transition-state theory on optB88-vdW//r²SCAN+rVV10 gives the reaction HfCp(OMe)3 → C8H13HfO3* + H* (by C-H scission; HfCp(OMe)3 = (cyclopentadienyl)trimethoxohafnium) at a full inhibitor layer of butanethiol (bound by BuSH → C4H9S* + ½ H2; 6.1 per nm²), less one molecule per cell, on bare W(110) (1.48 nm² cell, gas at 10 Pa) (remark: not checked against measurements; an unconfirmed saddle; assumes that the H is carried off; the inhibitors move aside, over an unknown barrier; the reference layer relaxed to a lower form; with estimated vibrations) a base-10 logarithm of the per-site net rate in s⁻¹ at 150 °C, assuming no competing reactions of -22.0, a base-10 logarithm of the per-site net rate in s⁻¹ at 250 °C, assuming no competing reactions of -19.2 and a base-10 logarithm of the per-site net rate in s⁻¹ at 350 °C, assuming no competing reactions of -17.3.
transition-state theory on optB88-vdW//r²SCAN+rVV10 gives the reaction O-H* + Hf(NMe2)4 → O-Hf(NMe2)3* + HNMe2 (Hf(NMe2)4 = tetrakis(dimethylamido)hafnium) at a full inhibitor layer of imidazole (bound by imidazole + OH* → C3H3N2* + H2O; 3.3 per nm²) on amorphous HfO2 with 6.7 OH per nm² (1.19 nm² cell, gas at 10 Pa) (remark: not checked against measurements; one patch of a glass that a learned potential made; with estimated vibrations) a base-10 logarithm of the per-site net rate in s⁻¹ at 150 °C, assuming no competing reactions of 4.1, a base-10 logarithm of the per-site net rate in s⁻¹ at 250 °C, assuming no competing reactions of 4.1 and a base-10 logarithm of the per-site net rate in s⁻¹ at 350 °C, assuming no competing reactions of 4.0.